Computed values

[r2SCAN+rVV10] RbSn₂Cl₅ (#140), substrate: GaAs(001): strain at the best simple match to GaAs(001) = 0.1 %, strain at the best match to GaAs(001) that keeps its symmetry = 0.1 %, strain at the best simple match to GaAs(001) that keeps its symmetry = 0.1 %, smallest cell that fits GaAs(001) within 2% = 64 Å²